Computed values

Task: estimate the r2SCAN result for Ta3Fe [Pm-3n] (remark: metallic, and in good metals electrons carry most of the heat).
Answer: ratio of bulk to shear moduli (K/G) 2.10, P-wave velocity VP 4.58 km s⁻¹, transverse speed of sound 2.47 km s⁻¹, vm 2.76 km s⁻¹, ΘD 323 K and κL,min 0.82 W m-1 K-1